{"formula": "MgZn5O6", "sg": "P-3m1", "case": "at 3 GPa", "xc": "HSE06 hybrid DFT", "volume [Å³ per atom]": 9.5}